K2NaBi intermetallic [F-43m], constrained to the K2NaSb lattice; HSE06; calculated smallest valence-to-conduction band gap at the same k-point: 0.705 eV
HfAu2 intermetallic [P6/mmm], constrained to the HfCu2 lattice; HISS; lowest optical phonon frequency at Γ (imaginary shown as negative): 18.94 1/cm
CdIn2Se2Te2 [C2]; PET-MAD-S 1.6 (machine-learned potential); enthalpy of formation: -0.62 eV atom⁻¹
NaHS [P21/m]; SevenNet-l3i5 (machine-learned potential); atomic volume: 17.5 Å^3/atom
TaMo6 intermetallic [R-3m], -2% biaxial strain parallel to (0001); PBEsol (remark: without LO-TO splitting); ω_max(Γ): 245 1/cm
CuAlSi2O6 [R32]; optB86b-vdW (remark: doubtful); harmonic average of the effective mass of holes over crystal directions: 2.955 m0
Ti2ZrS4Se2 [P3m1], -0.5% biaxial strain parallel to (0001); v2-sregTM; DOS within ~0.2 eV of E_F: 0.144 states/eV per atom
TiAuIn2 [P4/mmm], -3.6% uniaxial strain along [001]; PBEsol+DMFT; largest persistent d-electron local moment in the paramagnet: 0.257 Bohr magnetons; highest instantaneous on-site magnetic moment of the d electrons: 1.714 Bohr magnetons; quasiparticle mass enhancement 1/Z: 1.230